Formula & Space group & Functional & Result \\
\hline
ScTi & Pmmn & DFT-r2SCAN & nearest-neighbour Ti–Ti distance 2.84 Å; nearest-neighbour Sc–Sc distance 3.07 Å; nearest-neighbour Sc–Ti distance 3.07 Å \\
Sr2CaNi7B2 & R-3m & DFT-r2SCAN & nearest-neighbour Ni–B distance 1.99 Å; nearest-neighbour Ni–Ni distance 2.50 Å; nearest-neighbour Ca–Ni distance 2.92 Å; nearest-neighbour Sr–Ni distance 3.03 Å \\
Mg2ScCr3S8 & R-3m & DFT-r2SCAN & nearest-neighbour Mg–S distance 2.42 Å; nearest-neighbour Cr–S distance 2.43 Å; nearest-neighbour Sc–S distance 2.55 Å \\
ZrTa3Si2 & Fmm2 & DFT-r2SCAN & nearest-neighbour Si–Si distance 2.56 Å; nearest-neighbour Ta–Si distance 2.65 Å; nearest-neighbour Zr–Si distance 2.70 Å \\
ordered Mg0.5Hg0.5Cl & R-3m & r2SCAN+rVV10 & nearest-neighbour Mg–Cl distance 2.48 Å; nearest-neighbour Hg–Hg distance 3.57 Å \\
LaNiAuGa2 & P4/nmm & DFT-r2SCAN & nearest-neighbour Ni–Ga distance 2.35 Å; nearest-neighbour Au–Ga distance 2.66 Å; nearest-neighbour La–Ga distance 3.24 Å \\
ThBe13 & Fm-3c & DFT-r2SCAN & nearest-neighbour Be–Be distance 2.15 Å; nearest-neighbour Th–Be distance 3.05 Å \\
K3Tl4InI8 & R-3m & r2SCAN+rVV10 & nearest-neighbour In–I distance 3.47 Å; nearest-neighbour K–I distance 3.48 Å; nearest-neighbour Tl–I distance 3.49 Å \\
christelite (Cu2Zn3(SO4)2(OH)6·4H2O) & - & DFT-r2SCAN & nearest-neighbour H–O distance 0.97 Å; nearest-neighbour S–O distance 1.48 Å; nearest-neighbour Cu–O distance 1.94 Å; nearest-neighbour Zn–O distance 2.04 Å \\
CrV2O4 & I41/a & r2SCAN+U & nearest-neighbour V–O distance 2.00 Å; nearest-neighbour Cr–O distance 2.03 Å \\
LaIrPtGa5 & Imm2 & DFT-r2SCAN & nearest-neighbour Ir–Ga distance 2.37 Å; nearest-neighbour Pt–Ga distance 2.39 Å; nearest-neighbour La–Pt distance 3.31 Å \\
Fe(SCN)2 (iron(II) thiocyanate) & C2/m & r2SCAN+rVV10 & nearest-neighbour C–N distance 1.17 Å; nearest-neighbour C–S distance 1.64 Å; nearest-neighbour Fe–N distance 1.99 Å \\
InTiPSe5 & C2/m & r2SCAN+rVV10 & nearest-neighbour P–Se distance 2.13 Å; nearest-neighbour Ti–Se distance 2.44 Å; nearest-neighbour In–Se distance 3.11 Å \\
Ca3Al2N4 & Pnnm & DFT-r2SCAN & nearest-neighbour Al–N distance 1.90 Å; nearest-neighbour Ca–N distance 2.43 Å \\
UHSe2 & R3m & r2SCAN+rVV10 & nearest-neighbour U–H distance 2.20 Å; nearest-neighbour U–Se distance 2.82 Å \\
Cs2RbHgCl5 & Cmc21 & r2SCAN+rVV10 & nearest-neighbour Hg–Cl distance 2.56 Å; nearest-neighbour Rb–Cl distance 3.21 Å; nearest-neighbour Cs–Cl distance 3.32 Å \\
Ta6RhPt & Pm-3 & DFT-r2SCAN & nearest-neighbour Ta–Ta distance 2.57 Å; nearest-neighbour Ta–Pt distance 2.88 Å; nearest-neighbour Ta–Rh distance 2.88 Å \\
LiCdPS4 & I-4 & DFT-r2SCAN & nearest-neighbour P–S distance 2.05 Å; nearest-neighbour Li–S distance 2.43 Å; nearest-neighbour Cd–S distance 2.55 Å \\
LaRhIr & Imma & DFT-r2SCAN & nearest-neighbour Ir–Ir distance 2.70 Å; nearest-neighbour Rh–Rh distance 2.72 Å; nearest-neighbour La–Rh distance 3.17 Å \\
KGdNiO3 & Cmcm & r2SCAN+U & nearest-neighbour Ni–O distance 1.91 Å; nearest-neighbour Gd–O distance 2.30 Å; nearest-neighbour K–O distance 2.84 Å \\
TlBi2FeO6 & P21/c & r2SCAN+U & nearest-neighbour Fe–O distance 2.03 Å; nearest-neighbour Bi–O distance 2.20 Å; nearest-neighbour Tl–O distance 2.28 Å \\
Na4LiIO6 & C2/m & DFT-r2SCAN & nearest-neighbour I–O distance 1.87 Å; nearest-neighbour Li–O distance 2.08 Å; nearest-neighbour Na–O distance 2.28 Å \\
Zr2Pd3 & I4/mmm & DFT-r2SCAN & nearest-neighbour Zr–Pd distance 2.77 Å; nearest-neighbour Pd–Pd distance 2.90 Å \\
RbLiBeH4 & P21/m & DFT-r2SCAN & nearest-neighbour Be–H distance 1.41 Å; nearest-neighbour Li–H distance 1.82 Å; nearest-neighbour Rb–H distance 2.74 Å \\
YAmO4 & R-3m & DFT-r2SCAN & nearest-neighbour Am–O distance 2.15 Å; nearest-neighbour Y–O distance 2.36 Å \\
Cs2Mg3SiAs4 & C222 & r2SCAN+rVV10 & nearest-neighbour Si–As distance 2.44 Å; nearest-neighbour Mg–As distance 2.61 Å; nearest-neighbour Cs–As distance 3.71 Å \\
Ta2Pd3Pt2 & C2/m & DFT-r2SCAN & nearest-neighbour Pd–Pd distance 2.73 Å; nearest-neighbour Pt–Pt distance 2.73 Å; nearest-neighbour Ta–Pd distance 2.74 Å \\
CuIrS4 & P21/c & DFT-r2SCAN & nearest-neighbour S–S distance 2.10 Å; nearest-neighbour Ir–S distance 2.37 Å; nearest-neighbour Cu–S distance 2.40 Å \\
LaCu2AsN & Cmcm & DFT-r2SCAN & nearest-neighbour Cu–N distance 1.98 Å; nearest-neighbour Cu–As distance 2.45 Å; nearest-neighbour La–N distance 2.62 Å \\
GaHTe & Cm & r2SCAN+rVV10 & nearest-neighbour H–H distance 0.74 Å; nearest-neighbour Ga–Ga distance 2.43 Å; nearest-neighbour Ga–Te distance 2.66 Å \\
BaAu6Ge2 & P4/mmm & DFT-r2SCAN & nearest-neighbour Au–Ge distance 2.62 Å; nearest-neighbour Au–Au distance 2.89 Å; nearest-neighbour Ba–Au distance 3.46 Å \\
PtB (platinum monoboride) & P-3m1 & DFT-r2SCAN & nearest-neighbour B–B distance 2.04 Å; nearest-neighbour Pt–B distance 2.12 Å \\